When AgScS2 (No. 227) is calculated with hybrid DFT (HSE06), the computed band-gap energy is 2.3 eV. When MgGaSbSe (No. 25) is calculated with hybrid DFT (HSE06), the computed band-gap energy is 1.1 eV.